Na2Si2Se5 (space group Cmcm) / PBE / theoretical direct gap E_g,dir: 2.580 eV